DFT results

Within HSEsol, Pt$_{2}$S$_{3}$Se (C2/m) is found to have a computed band gap of 1.47 eV.
Within HSE, an In$_{4}$P$_{3}$As(11-20) slab (P3m1) (film thickness 10.5 Å) is found to have a computed band gap of 1.83 eV.
Within r2SCAN+rVV10, TaTi2Ni3Al18 (C2) is found to have a computed band gap of 0.00 eV.
Within HSE, Cd$_{3}$Mg$_{2}$STe$_{4}$ (Imm2) is found to have a computed band gap of 1.79 eV.
an Au$_{6}$PdMg$_{2}$(010) slab (C2/m) (film thickness 3.9 Å) was studied in r²SCAN, where its computed band gap equals 0.00 eV.
The (010) surface of InGa2AsSb2 (Imm2) (12.9 Å film) was studied in HISS, where its computed band gap equals 1.34 eV.
a RuCaBN(100) slab (P4/nmm) (film thickness 3.6 Å) was studied in HSEsol, where its computed band gap equals 0.00 eV.
Within TASK, a HgBa$_{2}$PSb(010) slab (P2$_{1}$/m) (film thickness 11.7 Å) is found to have a computed band gap of 1.16 eV.
Ga$_{2}$S$_{2}$Te (I4$_{1}$md) was studied in HSE, where its computed band gap equals 3.08 eV.
Zn$_{2}$Ni$_{3}$Mn (P-3m1) was studied in HSE, where its computed band gap equals 0.00 eV.
Within r²SCAN, a (10-11)-oriented film of Sn$_{5}$Pt$_{2}$ (~8 Å thick) is found to have a computed band gap of 0.00 eV.
Within DFT-LDA, La$_{3}$GeS$_{2}$ (P-3m1) is found to have a computed band gap of 0.00 eV.